Computed values

CaMgS2 in P4/mmm, +3.6% biaxial strain in the (001) plane by HSE06 -> calculated energy gap 3.0 eV
MgScCu4 in F-43m, No. 216, [111] axis strained by +2%, remaining dimensions unchanged by HSE06 -> N(E) within ~0.2 eV of E_F 0.423 states/eV per atom, energy relative to the unstrained structure 3.099 meV/atom, σ (uniaxial, tension positive) 3.316 GPa
CsBaBr3 in R-3c, No. 167 by B3LYP -> cell volume per atom 50 Å³/atom
RhCu3 in P-6m2, No. 187 by LDA -> ΔE_f 0.1 eV/atom
CuSi2P3 in Imm2, No. 44 by PBEsol -> ΔE_f -0.2 eV/atom
TiTa2Nb3N6 in P3m1, No. 156 by PET-OMat-S (machine-learned potential) -> modulus of rigidity (Hill average) 207.5 GPa, E_VRH 509.7 GPa, single-crystal elastic constant C11 583.9 GPa, single-crystal elastic constant C12 175.2 GPa, single-crystal elastic constant C13 139.8 GPa, single-crystal elastic constant C33 742.9 GPa
Rb3KI8 in Cm, No. 8 by DD-RSH-CAM+SOC -> calculated energy gap 1.9 eV
Fe4Al3GaGe4 in I4mm, No. 107 by r2SCAN (remark: without LO-TO splitting) -> top zone-centre optical mode 371 cm^-1